Simulation summary

crystal  space group  case  theory  remark  result
amorphous Ga-Zn oxide (Ga:Zn = 1:1)  -  Ga atom (bonded to 4 O at 1.83 to 1.89 Å) (the highest in coupling of 3 such), defect-free, quenched sample 7  HSE06 on r2SCAN geometries  such values missed their lab check; a learned potential made the glass  ⁷¹Ga quadrupole coupling constant (C_Q) 32.4 MHz
hydrogen interstitial defect in a-Sn-Zn-O, Sn/Zn = 1/1  -  averaged over sites, Fermi level at E$_{C}$, chemical potential from ½H$_{2}$  HISS  a learned potential made the glass; not checked against measurements  formation energy at charge +1 -0.57 eV; formation energy in charge state -1 (hydride configurations only for charge -1) 0.82 eV
Ge  Fd-3m  Co on Ge's site at the perfect screw dislocation, Burgers vector 1/2⟨110⟩, line along ⟨110⟩, core structure: glide set, reconstructed with a double period, one defect per 16.1 Å of line  dielectric-dependent r2SCAN hybrid on r2SCAN geometries  the same calculation in r2SCAN missed its lab check in Si; an electronic state is unsure  E$_{bind}$ to the dislocation, positive when bound, E$_{F}$ at 48% of E$_{g}$ from the valence band maximum, q$_{core}$ = -1 and q$_{bulk}$ = -2 0.76 eV
elementary step CH$_{3}$N* + * → CH$_{2}$N* + H* on Pt(111)  -  -  harmonic transition-state theory on RPBE//rev-vdW-DF2  -  base-10 logarithm of the forward reaction rate constant in s⁻¹ at 200 °C -0.1; base-10 logarithm of the forward reaction rate constant in s⁻¹ at 300 °C 2.2; base-10 logarithm of the forward reaction rate constant in s⁻¹ at 400 °C 3.8; 300 °C reverse rate constant per site at unit coverages, log10(k/s⁻¹) 4.9
gas-phase protolysis Cu(iPr-amd) + (CH3)3CNH2 → Cu((CH3)3CNH) + HiPr-amd  -  HiPr-amd: N,N'-diisopropylacetamidine, iPr-amd: N,N'-diisopropylacetamidinate  r2SCAN-D4//ωB97X-D3(BJ)  the same calculation in ωB97M-V missed its lab check on activation energies; the saddle lies below the separated products  activation enthalpy at 298 K relative to the separated reactants on the singlet surface -110.4 kJ/mol
single Pt atom adsorbed on Co(0001) at a biaxial strain of −1.5%  -  -  r2SCAN+rVV10  not checked against measurements  lowest-barrier direction's hop activation energy 0.077 eV
reaction IrF* → Ir* + F* on Si-terminated IrSi(011) (axes b < a < c) precovered with 5.1 F per nm²  -  slab cell with a surface area of 1.57 nm²  rev-vdW-DF2  this method puts whole depositions too far uphill; the surface itself rearranges; the layer rearranges into a higher form than its reference, and a lower one may exist; an adsorbed state may be short-lived  surface reaction energy ΔE, each adsorbate in its own cell 0.16 eV
monoclinic Ga$_{2}$O$_{3}$  -  vacancy–carbon defect pair (V$_{\mathrm{O}}$–C$_{\mathrm{O}}$), on O bonded to 4 Ga at 2.01 Å on average and O bonded to 3 Ga at 1.87 Å on average, magnetization 0 μB per cell at charge +2 and 1 μB per cell at charge +1, not the lowest-energy form at charge +1  DD-r2SCAN  one charge is never the lowest (negative U); such values missed their lab check  relaxation energy in charge state +2, from the equilibrium geometry of charge state +1 2.40 eV
mono-I-terminated Si(100)-(2×1) (one I bonded to each dimer atom)  -  etch step F(g) → F (on its neighbour Si), with none of the surface's bonds parted (the first reaction of F• near the Si-Si dimer bond of (*Si)2(*SiI)SiI), 1.18 nm² slab cell  HSE06-D3(BJ)//r2SCAN+rVV10  this method missed its lab check on barriers; a barrierless path may exist; a higher saddle may lie on the way; another bond may react more easily; includes the strain of a crowded layer; its electronic state is in doubt; semilocal DFT tends to lower or remove radicals' barriers; the etchant has already bound at the start; the path was followed in a higher electronic state; the saddle may be that of another motion  E$_{a}$ from the initial state of the path 0.69 eV
A-La$_{2}$O$_{3}$  -  zirconium–yttrium defect pair (Zr$_{\mathrm{La}}$–Y$_{\mathrm{La}}$), charge 0, spin 1/2, about Cs symmetry, nucleus: La with 7 O at 2.37 to 2.97 Å, 3.62 Å from the atom with the most spin, mean of 2 alike  hybrid DFT (HSE06)  this charge is never the stable one  N↑ − N↓ in the atom's Voronoi cell 0.059 electrons; p-orbital spin population in the atom's PAW sphere 0.002 electrons; atomic d spin population ρ$_{d}$ (PAW sphere) 0.025 electrons; f-orbital spin population in the atom's PAW sphere 0.008 electrons
gas-phase conversion of TiH$_{2}$F$_{2}$ to TiH$_{3}$F via protonolysis by H$_{2}$ with release of HF  -  -  collision-limit rate theory on PW6B95-D3(BJ)//ωB97X-D3(BJ)  the same calculation in ωB97M-V missed its lab check on rates; no saddle was found, and the real rate may be far lower  upper bound on log10(k$_{∞}$/cm³ molecule⁻¹ s⁻¹) at 100 °C -39.6; upper bound on log10(k$_{∞}$/cm³ molecule⁻¹ s⁻¹) at 200 °C -32.9; upper bound on log10(k$_{∞}$/cm³ molecule⁻¹ s⁻¹) at 300 °C -28.6; upper bound on log10(k$_{∞}$/cm³ molecule⁻¹ s⁻¹) at 400 °C -25.6
Ti(cyclo[CCHCHCHCHCH]) adsorbed on Si/Ti-terminated C54-TiSi2(131) (axes a < b < c)  -  -  rev-vdW-DF2  this method missed its lab check  formation energy with Ti(s), CH$_{4}$(g) and H$_{2}$(g) as reference states 4.78 eV
reaction AlH(N(CH3)2)2* → Al(N(CH3)2)2* + H* on Al-terminated NiAl(100)  -  -  r2SCAN+rVV10//rev-vdW-DF2  this method puts whole depositions too far uphill  surface reaction energy ΔE, each adsorbate in its own cell 0.05 eV
GaAlAs$_{2}$ (P-4m2) with a substitutional Te concentration of 3.4×10²⁰/cm³ (1.56% of As lattice sites)  -  ordered alloy, periodic dopants in charge state q = 0, undoped lattice parameters from r2SCAN, w/o SOC  DFT (r2SCAN)  the same calculation in HSE06 missed its lab check; the sampled k-points may miss some valleys  Fermi energy measured from the top of the valence band 1.798 eV; blue shift of the absorption edge 0.305 eV; electron optical effective mass 0.277 m₀; unscreened plasma energy ħω_p 1.30 eV
amorphous phase of In-Ga-Zn-O with 1:3:2 cation stoichiometry  -  O atom (bonded to 2 Ga and 1 Zn; 3.66 Å from the defect) at an O vacancy holding two H (charge +2; as one H on metal and a hydroxyl; the missing O was bonded to 2 Ga and 2 Zn; nearest metals Zn at 1.5 Å, Ga at 1.9 Å, Zn at 2.2 Å, Ga at 2.3 Å and Ga at 3.3 Å)  DFT (r2SCAN)  such values missed their lab check; a learned potential made the glass  ¹⁷O NMR quadrupolar coupling parameter C_Q 4.58 MHz; η$_{Q}$ 0.30
bare (001) surface of monoclinic HfO$_{2}$  -  O atom (bonded to C; 3.0 Å above the adsorbate-free surface's top heavy atom; one of 3 alike) of intact adsorbed Mo(CO)6, coverage = 0.95/nm2  r2SCAN on r2SCAN+rVV10 geometries  the surface is metastable, as it has a lower form; a bond of the surface opens  ground-state q$_{Bader}$(O) -1.13 e; O Bader charge (core-hole state, incl. hole charge) -0.68 e; ΔN$_{Bader}$ of the adsorbate (core-hole state minus ground state, overestimates charge transfer) 0.15; max–min spread in initial-state O 1s chemical shifts among like atoms 0.13 eV